DFT results

the antipolar Pbca phase of Hf0.5Zr0.5O2 with 12.5% Ti substitution on the cation sublattice (on a (111) polar-phase template at -2% epitaxial strain, in its own energetically favored orientation, one Hf14Zr14Ti4O64 quasirandom configuration) was studied in r²SCAN+rVV10, where its mean Bader charge on Ti atoms equals 2.36 e, its mean Bader charge on Hf atoms equals 2.72 e, its mean Bader charge on Zr atoms equals 2.69 e and its mean Bader charge on O atoms equals -1.33 e.